Calculations on As2CaCr2 (space group I4/mmm) with r2SCAN yield a Cr 3d electron count per atom (filled states) of 5.1, an E_F-referenced center of mass of the occupied Cr 3d partial DOS of -2.00 eV, an As 4s electron count per atom (filled states) of 1.7, an E_F-referenced center of mass of the occupied As 4s partial DOS of -11.42 eV, an As 4p electron count per atom (filled states) of 4.2 and an E_F-referenced center of mass of the occupied As 4p partial DOS of -3.48 eV.
With r2SCAN, we obtain for Ba3MgO9Ru2 (space group P-3m1) a Ba 5p electron count per atom (filled states) of 5.9, a Ba 5p-band center vs. VBM (occupied states) of -10.78 eV, a Ru 4d electron count per atom (filled states) of 5.6, a Ru 4d-band center vs. VBM (occupied states) of -4.21 eV, an O 2p electron count per atom (filled states) of 5.1 and an O 2p-band center vs. VBM (occupied states) of -2.74 eV.
With r2SCAN, we obtain for LuNiBC (space group P4/nmm) a C 2p electron count per atom (filled states) of 3.3 and an E_F-referenced center of mass of the occupied C 2p partial DOS of -3.13 eV.
With r2SCAN, we obtain for RhPtGa4 (space group P4/mmm) a Rh 4d electron count per atom (filled states) of 8.4, an E_F-referenced center of mass of the occupied Rh 4d partial DOS of -2.80 eV, a Pt 5d electron count per atom (filled states) of 8.9, an E_F-referenced center of mass of the occupied Pt 5d partial DOS of -4.02 eV, a Ga 4s electron count per atom (filled states) of 1.1 and an E_F-referenced center of mass of the occupied Ga 4s partial DOS of -6.85 eV.